First-principles data

compound	space group	method	result
La$_{2}$RhCu$_{3}$As$_{4}$	P-4m2	r²SCAN	plasma frequency 3.88 eV; rms Fermi velocity 4.60 ×10⁵ m/s; resistivity times mean free path 17.3 ×10⁻¹⁶ Ω m²; lowest plasma frequency 2.90 eV; highest plasma frequency 4.28 eV; resistivity times mean free path along best axis 14.8 ×10⁻¹⁶ Ω m²
Eu$_{2}$Cu$_{6}$P$_{5}$	I4/mmm	r²SCAN	plasma frequency 2.83 eV; rms Fermi velocity 4.61 ×10⁵ m/s; resistivity times mean free path 30.2 ×10⁻¹⁶ Ω m²; lowest plasma frequency 2.14 eV; highest plasma frequency 3.12 eV; resistivity times mean free path along best axis 25.4 ×10⁻¹⁶ Ω m²
orthorhombic AuTe2I	Pmma	r²SCAN+rVV10	plasma frequency 0.96 eV; rms Fermi velocity 3.74 ×10⁵ m/s; resistivity times mean free path 229 ×10⁻¹⁶ Ω m²; lowest plasma frequency 0.58 eV; highest plasma frequency 1.35 eV; resistivity times mean free path along best axis 138 ×10⁻¹⁶ Ω m²
CrNiAs	P-62m	r²SCAN	plasma frequency 2.11 eV; rms Fermi velocity 3.00 ×10⁵ m/s; resistivity times mean free path 36.8 ×10⁻¹⁶ Ω m²; lowest plasma frequency 2.07 eV; highest plasma frequency 2.12 eV; resistivity times mean free path along best axis 36.1 ×10⁻¹⁶ Ω m²
Ti$_{3}$Ni$_{2}$IrAl$_{3}$	P-62m	r²SCAN	plasma frequency 2.21 eV; rms Fermi velocity 2.70 ×10⁵ m/s; resistivity times mean free path 28.3 ×10⁻¹⁶ Ω m²; lowest plasma frequency 1.28 eV; highest plasma frequency 3.38 eV; resistivity times mean free path along best axis 12.4 ×10⁻¹⁶ Ω m²
La2YRh	Pnma	r²SCAN	plasma frequency 1.94 eV; rms Fermi velocity 2.25 ×10⁵ m/s; resistivity times mean free path 31.3 ×10⁻¹⁶ Ω m²; lowest plasma frequency 1.82 eV; highest plasma frequency 2.10 eV; resistivity times mean free path along best axis 27.8 ×10⁻¹⁶ Ω m²
Hf2SnSb3	P-4m2	r²SCAN	plasma frequency 3.63 eV; rms Fermi velocity 6.30 ×10⁵ m/s; resistivity times mean free path 25.0 ×10⁻¹⁶ Ω m²; lowest plasma frequency 2.19 eV; highest plasma frequency 4.17 eV; resistivity times mean free path along best axis 19.8 ×10⁻¹⁶ Ω m²
RhPt$_{2}$	Cmcm	r²SCAN	plasma frequency 7.37 eV; rms Fermi velocity 4.90 ×10⁵ m/s; resistivity times mean free path 5.23 ×10⁻¹⁶ Ω m²; lowest plasma frequency 6.90 eV; highest plasma frequency 7.81 eV; resistivity times mean free path along best axis 4.74 ×10⁻¹⁶ Ω m²
NbV2As3	Pmc21	r²SCAN	plasma frequency 0.94 eV; rms Fermi velocity 1.80 ×10⁵ m/s; resistivity times mean free path 107 ×10⁻¹⁶ Ω m²; lowest plasma frequency 0.77 eV; highest plasma frequency 1.04 eV; resistivity times mean free path along best axis 90.7 ×10⁻¹⁶ Ω m²
NiPd$_{3}$Sb$_{2}$	Ibam	r²SCAN	plasma frequency 4.99 eV; rms Fermi velocity 5.02 ×10⁵ m/s; resistivity times mean free path 10.7 ×10⁻¹⁶ Ω m²; lowest plasma frequency 4.02 eV; highest plasma frequency 5.42 eV; resistivity times mean free path along best axis 9.44 ×10⁻¹⁶ Ω m²
Ti3Fe8Si	R3m	r²SCAN	plasma frequency 2.94 eV; rms Fermi velocity 2.76 ×10⁵ m/s; resistivity times mean free path 17.1 ×10⁻¹⁶ Ω m²; lowest plasma frequency 2.83 eV; highest plasma frequency 3.14 eV; resistivity times mean free path along best axis 16.3 ×10⁻¹⁶ Ω m²
Hg$_{3}$ReF$_{6}$	C2/m	r²SCAN+rVV10	plasma frequency 4.86 eV; rms Fermi velocity 9.42 ×10⁵ m/s; resistivity times mean free path 24.2 ×10⁻¹⁶ Ω m²; lowest plasma frequency 0.47 eV; highest plasma frequency 5.96 eV; resistivity times mean free path along best axis 16.2 ×10⁻¹⁶ Ω m²
Ni6PtSb	Fm-3m	r²SCAN	plasma frequency 3.83 eV; rms Fermi velocity 2.99 ×10⁵ m/s; resistivity times mean free path 11.5 ×10⁻¹⁶ Ω m²; spin polarisation of current 6 %
Sr$_{2}$RhPt$_{3}$Sn$_{4}$	P-4m2	r²SCAN	plasma frequency 4.26 eV; rms Fermi velocity 5.52 ×10⁵ m/s; resistivity times mean free path 15.4 ×10⁻¹⁶ Ω m²; lowest plasma frequency 2.54 eV; highest plasma frequency 4.90 eV; resistivity times mean free path along best axis 11.3 ×10⁻¹⁶ Ω m²
ordered In$_{2.5}$Ga$_{0.5}$Bi	Pbam	r²SCAN+rVV10	plasma frequency 6.09 eV; rms Fermi velocity 9.29 ×10⁵ m/s; resistivity times mean free path 13.2 ×10⁻¹⁶ Ω m²; lowest plasma frequency 5.43 eV; highest plasma frequency 6.76 eV; resistivity times mean free path along best axis 10.6 ×10⁻¹⁶ Ω m²
MgNiRhGe	F-43m	r²SCAN	plasma frequency 5.61 eV; rms Fermi velocity 4.65 ×10⁵ m/s; resistivity times mean free path 8.10 ×10⁻¹⁶ Ω m²
Ta$_{6}$CrPt	I4/mmm	r²SCAN	plasma frequency 4.40 eV; rms Fermi velocity 4.62 ×10⁵ m/s; resistivity times mean free path 14.0 ×10⁻¹⁶ Ω m²; lowest plasma frequency 3.57 eV; highest plasma frequency 4.76 eV; resistivity times mean free path along best axis 12.2 ×10⁻¹⁶ Ω m²
MgNi2Ga3	Cmcm	r²SCAN	plasma frequency 5.29 eV; rms Fermi velocity 6.31 ×10⁵ m/s; resistivity times mean free path 12.3 ×10⁻¹⁶ Ω m²; lowest plasma frequency 4.12 eV; highest plasma frequency 6.19 eV; resistivity times mean free path along best axis 9.44 ×10⁻¹⁶ Ω m²
Hf$_{2}$ZrNiPd$_{3}$As$_{4}$	Pm	r²SCAN	plasma frequency 0.97 eV; rms Fermi velocity 2.75 ×10⁵ m/s; resistivity times mean free path 153 ×10⁻¹⁶ Ω m²; lowest plasma frequency 0.71 eV; highest plasma frequency 1.10 eV; resistivity times mean free path along best axis 105 ×10⁻¹⁶ Ω m²
PtTe$_{2}$I	C2/m	r²SCAN+rVV10	plasma frequency 4.37 eV; rms Fermi velocity 6.83 ×10⁵ m/s; resistivity times mean free path 18.7 ×10⁻¹⁶ Ω m²; lowest plasma frequency 3.98 eV; highest plasma frequency 4.59 eV; resistivity times mean free path along best axis 17.2 ×10⁻¹⁶ Ω m²
FeRhAu$_{2}$	P4mm	r²SCAN	plasma frequency 5.74 eV; rms Fermi velocity 6.69 ×10⁵ m/s; resistivity times mean free path 11.7 ×10⁻¹⁶ Ω m²; lowest plasma frequency 5.70 eV; highest plasma frequency 5.76 eV; resistivity times mean free path along best axis 10.7 ×10⁻¹⁶ Ω m²
tetragonal TmCu2Si2	I4/mmm	r²SCAN	plasma frequency 4.86 eV; rms Fermi velocity 7.98 ×10⁵ m/s; resistivity times mean free path 17.5 ×10⁻¹⁶ Ω m²; lowest plasma frequency 4.53 eV; highest plasma frequency 5.02 eV; resistivity times mean free path along best axis 17.0 ×10⁻¹⁶ Ω m²
Sr$_{2}$Au$_{3}$Sn	Pmm2	r²SCAN	plasma frequency 4.17 eV; rms Fermi velocity 7.26 ×10⁵ m/s; resistivity times mean free path 21.7 ×10⁻¹⁶ Ω m²; lowest plasma frequency 3.86 eV; highest plasma frequency 4.59 eV; resistivity times mean free path along best axis 19.1 ×10⁻¹⁶ Ω m²
SrPdCuGa$_{2}$	P4/nmm	r²SCAN	plasma frequency 5.05 eV; rms Fermi velocity 6.03 ×10⁵ m/s; resistivity times mean free path 13.0 ×10⁻¹⁶ Ω m²; lowest plasma frequency 4.21 eV; highest plasma frequency 5.42 eV; resistivity times mean free path along best axis 10.6 ×10⁻¹⁶ Ω m²
Ti$_{5}$FeNi$_{4}$	P4/mmm	r²SCAN	plasma frequency 4.01 eV; rms Fermi velocity 3.23 ×10⁵ m/s; resistivity times mean free path 10.9 ×10⁻¹⁶ Ω m²; lowest plasma frequency 1.64 eV; highest plasma frequency 4.77 eV; resistivity times mean free path along best axis 7.70 ×10⁻¹⁶ Ω m²
Ca$_{6}$Ag$_{2}$S	P2$_{1}$/c	r²SCAN	plasma frequency 2.42 eV; rms Fermi velocity 3.16 ×10⁵ m/s; resistivity times mean free path 28.5 ×10⁻¹⁶ Ω m²; lowest plasma frequency 2.17 eV; highest plasma frequency 2.69 eV; resistivity times mean free path along best axis 23.9 ×10⁻¹⁶ Ω m²
Zr$_{4}$Co$_{2}$Ga$_{5}$	P2/m	r²SCAN	plasma frequency 2.60 eV; rms Fermi velocity 3.20 ×10⁵ m/s; resistivity times mean free path 24.9 ×10⁻¹⁶ Ω m²; lowest plasma frequency 1.80 eV; highest plasma frequency 3.55 eV; resistivity times mean free path along best axis 14.1 ×10⁻¹⁶ Ω m²
Ti12ZnGa3	P4/mmm	r²SCAN	plasma frequency 2.60 eV; rms Fermi velocity 2.12 ×10⁵ m/s; resistivity times mean free path 16.6 ×10⁻¹⁶ Ω m²; lowest plasma frequency 2.47 eV; highest plasma frequency 2.82 eV; resistivity times mean free path along best axis 14.4 ×10⁻¹⁶ Ω m²
YMgPt$_{2}$	P4/mmm	r²SCAN	plasma frequency 6.54 eV; rms Fermi velocity 9.14 ×10⁵ m/s; resistivity times mean free path 11.1 ×10⁻¹⁶ Ω m²; lowest plasma frequency 5.76 eV; highest plasma frequency 6.90 eV; resistivity times mean free path along best axis 10.1 ×10⁻¹⁶ Ω m²
TaIrAl2	P4/mmm	r²SCAN	plasma frequency 4.90 eV; rms Fermi velocity 7.78 ×10⁵ m/s; resistivity times mean free path 16.4 ×10⁻¹⁶ Ω m²; lowest plasma frequency 4.81 eV; highest plasma frequency 5.07 eV; resistivity times mean free path along best axis 15.6 ×10⁻¹⁶ Ω m²
Sr$_{6}$Rh$_{2}$Pd	P-31m	r²SCAN	plasma frequency 2.61 eV; rms Fermi velocity 4.71 ×10⁵ m/s; resistivity times mean free path 34.5 ×10⁻¹⁶ Ω m²; lowest plasma frequency 2.29 eV; highest plasma frequency 3.16 eV; resistivity times mean free path along best axis 24.8 ×10⁻¹⁶ Ω m²
Ca$_{4}$Zn$_{3}$Sn	R-3m	r²SCAN	plasma frequency 4.89 eV; rms Fermi velocity 6.25 ×10⁵ m/s; resistivity times mean free path 13.5 ×10⁻¹⁶ Ω m²; lowest plasma frequency 4.87 eV; highest plasma frequency 4.90 eV; resistivity times mean free path along best axis 13.4 ×10⁻¹⁶ Ω m²